Simulation summary

MnNiRhZn (F-43m) | DFT (r2SCAN) | spectral reflectance R(λ) at 450 nm: 46 % | spectral reflectance R(λ) at 550 nm: 52 % | spectral reflectance R(λ) at 633 nm: 58 % | spectral reflectance R(λ) at 650 nm: 59 %
BiPtSb (P2$_{1}$3, No. 198) | DFT (r2SCAN) | N(E$_{F}$) including spin-orbit coupling: 0.15 per eV per atom
Fe$_{5}$MoV$_{6}$ (Immm, No. 71) | DFT (r2SCAN) | average Bader volume per V atom: 10.7 Å³ | average Bader volume per Mo atom: 17.9 Å³ | average Bader volume per Fe atom: 14.7 Å³
AlCo$_{4}$CuSe$_{8}$ (F-43m, No. 216) | DFT (r2SCAN) | ΔE(VB1–VB2): 0.00 eV
GaIn$_{5}$Pd$_{6}$ (Cmmm, No. 65) | DFT (r2SCAN) | volume per atom: 17.0 Å3/atom
MoTeO$_{6}$ (R-3, No. 148) | r2SCAN shifted to the HSE06 gap | absorption threshold for vertical transitions at α = 1 μm⁻¹: 3.38 eV | computed absorption onset relative to the band gap: 0.51 eV | absorption threshold for vertical transitions at α = 10 μm⁻¹: 3.49 eV | direct contribution to the absorption coefficient at 589 nm: 0.00 per μm | ideal solar conversion efficiency of a 0.5 micron thick PV cell without phonon-assisted absorption: 1.5 %
C3H5N (Pnma) | r2SCAN + SOC | spin-splitting energy ΔE (VB): 0.00 meV | VB spin-splitting coefficient α: 0.00 eV Å | spin-splitting energy ΔE (CB): 0.00 meV | conduction-band spin-splitting coefficient α: 0.00 eV Å
VAgTeO$_{5}$ (P2$_{1}$/c, No. 14) | DFT (r2SCAN) | Te-site V$_{zz}$: -46.6 ×10²¹ V/m² | asymmetry parameter of the electric field gradient at Te: 0.30
Pt5CuAg2 (I4/mmm) | DFT (r2SCAN) | N(E$_{F}$) including spin-orbit coupling: 0.89 per eV per atom
Rh$_{3}$Ba$_{5}$N$_{3}$ (P-62m, No. 189) | DFT (r2SCAN) | electron occupation of the 5p subshell per barium atom: 6.0 | barycentre of the filled part of the Ba 5p band referenced to the Fermi energy: -14.16 eV | electron occupation of the 4d subshell per rhodium atom: 8.1 | barycentre of the filled part of the Rh 4d band referenced to the Fermi energy: -2.71 eV | electron occupation of the 2p subshell per nitrogen atom: 4.3 | barycentre of the filled part of the N 2p band referenced to the Fermi energy: -4.27 eV
Al$_{2}$GaAg$_{5}$ (Immm, No. 71) | DFT (r2SCAN) | maximum ρλ over the transport axes: 13.2 ×10⁻¹⁶ Ω m²
Ti$_{2}$Fe$_{2}$O$_{7}$ (C2/m, No. 12) | r2SCAN+U | 44 component of the elastic stiffness tensor in Voigt notation: 35.0 GPa | 55 component of the elastic stiffness tensor in Voigt notation: 55.2 GPa | 66 component of the elastic stiffness tensor in Voigt notation: 52.0 GPa | 15 component of the elastic stiffness tensor in Voigt notation: 6.7 GPa | 25 component of the elastic stiffness tensor in Voigt notation: 17.6 GPa | 35 component of the elastic stiffness tensor in Voigt notation: -3.2 GPa